Calculated properties

formula  symmetry  system  expt.  method  remark  calculated E_gap [eV]
CaAg2GeF8  Cmmm  -  -  HSE06 hybrid DFT  -  3.81
Ir₈In  I4/mmm, no. 139  (110)-oriented surface, 11.6 Å film  -  DFT-LDA  -  0.00
ordered Hf₀.₅Zr₀.₅SSe  Cm, no. 8  two-dimensional (2D) nanosheet, 3 layers  -  HSE06+D3  doubtful: the step to a band edge, which was taken from another method's bands, may not hold here  1.44
RaSb₂O₆  P3̄1m, no. 162  -  -  DFT (PBEsol)  -  2.86
V₅Mo₂  C2/m, no. 12  -  -  HSE06 hybrid DFT  -  0.00
LiPoO₂Br  P2₁/m, no. 11  (010)-oriented surface, 4.1 Å film  -  HSEsol  -  3.81
Eu2NiCuAl4  Pm  -  -  HSE06 hybrid DFT  -  0.00
HgSb₂Se₂Cl₂  C2/m, no. 12  -  -  DD-r²SCANH  -  1.15
Ca3Pd4Bi2  C2/m  (001) surface, 8.9 Å film  -  HSE06 hybrid DFT  -  0.00
Sc₅Al₃  I4/mmm, no. 139  -  -  r2SCAN meta-GGA  -  0.00
CoPt₃  R3̄m, no. 166  (112̄0)-oriented surface, 5.4 Å film  -  HSE12s  -  0.00
ordered ScCoGe₀.₅Si₀.₅  P4mm, no. 99  -  -  DFT (PBEsol)  -  0.00
BaIn₃Bi₂  C2/m, no. 12  (001)-oriented surface, 7.9 Å film  -  rev-vdW-DF2  -  0.00
IrRhPd  P3̄m1, no. 164  (101̄0)-oriented surface, 4.7 Å film  -  HSE03  -  0.00
NaLuSe₂  R3̄m, no. 166  (101̄0)-oriented surface, 10.4 Å film  -  AM05  -  0.00
Li4OBr2  I4/mmm  (100) surface, 5.8 Å film  -  HSE06 hybrid DFT  -  4.80
Mg₆AuGa  -  (100) slab, about 7 Å thick ({110} on the underlying tetragonal axes), with Al for the outermost Mg  -  DFT (PBEsol)  -  0.00
CoAg₃Zn₄  P4/mmm, no. 123  (110)-oriented surface, 8.0 Å film  -  HSE06 hybrid DFT  -  0.00
Zr₃Ta₂AlC₂  P3m1, no. 156  (112̄0)-oriented surface, 4.7 Å film  -  HISS  -  0.00
ordered WTe₁.₅Se₁.₅  P1̄, no. 2  -  -  r2SCAN meta-GGA  -  0.00
La₄PoTe₃  Pm3̄m, no. 221  -  -  HSE06 hybrid DFT  -  0.00
hafnium triselenide (HfSe₃)  P2₁/m, no. 11  two-dimensional (2D) nanosheet, 3 layers  bulk HfSe3 (ZrSe3 type, P21/m): optical gap = 1.02 eV (diffuse reflectance spectroscopy)  HSE06+D3  -  1.05
Sc₄C₂F₃  P3̄m1, no. 164  -  -  HSE06+D3(BJ)  -  0.00
Rb2NaCuF6  Fm-3m  -  -  r²SCAN+SOC  -  1.88